{"formula": "LiInCr4O8", "sg": "F-43m", "xc": "r²SCAN+U", "net magnetic moment [μB/atom]": 0.00}
{"formula": "Mo2W2V7", "sg": "C2/m, #12", "xc": "DFT (r2SCAN)", "net magnetic moment [μB/atom]": 0.14}
{"formula": "ZnAg2Ba6", "sg": "Immm, #71", "xc": "DFT (r2SCAN)", "net magnetic moment [μB/atom]": 0.01}
{"formula": "NpIn2O6", "sg": "P4_2/mnm, #136", "xc": "r²SCAN+U", "net magnetic moment [μB/atom]": 0.00}
{"formula": "ZrSc5Y2", "sg": "Pbam, #55", "xc": "DFT (r2SCAN)", "net magnetic moment [μB/atom]": 0.00}
{"formula": "SnCoSc", "sg": "Cmcm, #63", "xc": "DFT (r2SCAN)", "net magnetic moment [μB/atom]": 0.00}
{"formula": "Fe4CaBaO8", "sg": "P-31m, #162", "xc": "r²SCAN+U", "net magnetic moment [μB/atom]": 0.00}
{"formula": "Ti2Zr3Sc", "sg": "P-62m, #189", "xc": "DFT (r2SCAN)", "net magnetic moment [μB/atom]": 0.00}
{"formula": "Fe3Nb4Si5", "sg": "Amm2, #38", "xc": "DFT (r2SCAN)", "net magnetic moment [μB/atom]": 0.00}
{"formula": "Fe(SO4)2", "sg": "C2/m", "xc": "r²SCAN+U+rVV10", "net magnetic moment [μB/atom]": 0.00}
{"formula": "InFeNaF6", "sg": "P4_2nm, #102", "xc": "r²SCAN+U", "net magnetic moment [μB/atom]": 0.00}
{"formula": "TiSc2Se4", "sg": "C2/m, #12", "xc": "DFT (r2SCAN)", "net magnetic moment [μB/atom]": 0.00}
{"formula": "MgSr6Ba2", "sg": "Immm, #71", "xc": "DFT (r2SCAN)", "net magnetic moment [μB/atom]": 0.00}
{"formula": "Zr6RuCl15", "sg": "Im-3m", "xc": "r²SCAN+rVV10", "net magnetic moment [μB/atom]": 0.04}
{"formula": "PuCsHBr6", "sg": "P1, #1", "xc": "r²SCAN+U", "net magnetic moment [μB/atom]": 0.00}
{"formula": "CrF3", "sg": "Pm-3m, #221", "xc": "r²SCAN+U", "net magnetic moment [μB/atom]": 0.00}
{"formula": "CuGdKO3", "sg": "C2/m, #12", "xc": "DFT (r2SCAN)", "net magnetic moment [μB/atom]": 0.00}
{"formula": "Pt2Pd3Ni4", "sg": "C2/m, #12", "xc": "DFT (r2SCAN)", "net magnetic moment [μB/atom]": 0.61}
{"formula": "Mg5CuCl12", "sg": "C2/m, #12", "xc": "r²SCAN+rVV10", "net magnetic moment [μB/atom]": 0.06}
{"formula": "NaCeAgSe3", "sg": "P21/m", "xc": "r²SCAN+rVV10", "net magnetic moment [μB/atom]": 0.00}
{"formula": "PuLa2Ca3N6", "sg": "C2/m, #12", "xc": "DFT (r2SCAN)", "net magnetic moment [μB/atom]": 0.00}
{"formula": "CoNiCuF6", "sg": "C2/c, #15", "xc": "r²SCAN+U", "net magnetic moment [μB/atom]": 0.44}
{"formula": "Zr3FeRu2", "sg": "P4/mmm", "xc": "DFT (r2SCAN)", "net magnetic moment [μB/atom]": 0.00}
{"formula": "Cs2NaMn(CN)6", "sg": "P21/c", "xc": "DFT (r2SCAN)", "net magnetic moment [μB/atom]": 0.12}
{"formula": "Al4Cr2Hf", "sg": "I4/mmm, #139", "xc": "DFT (r2SCAN)", "net magnetic moment [μB/atom]": 0.00}
{"formula": "AuFe4", "sg": "I4/m, #87", "xc": "DFT (r2SCAN)", "net magnetic moment [μB/atom]": 2.29}
{"formula": "CoHf2Si2", "sg": "C2/m, #12", "xc": "DFT (r2SCAN)", "net magnetic moment [μB/atom]": 0.00}
{"formula": "RuCs2Cl5F", "sg": "I4mm, #107", "xc": "r²SCAN+rVV10", "net magnetic moment [μB/atom]": 0.00}
{"formula": "SnZn2Ba5", "sg": "I4/mcm, #140", "xc": "DFT (r2SCAN)", "net magnetic moment [μB/atom]": 0.09}
{"formula": "AuPt9Fe2", "sg": "P4/mmm, #123", "xc": "DFT (r2SCAN)", "net magnetic moment [μB/atom]": 0.83}
{"formula": "CuFrF5", "sg": "Immm, #71", "xc": "DFT (r2SCAN)", "net magnetic moment [μB/atom]": 0.00}
{"formula": "Ba4Rh2In3", "sg": "C2/m", "xc": "DFT (r2SCAN)", "net magnetic moment [μB/atom]": 0.07}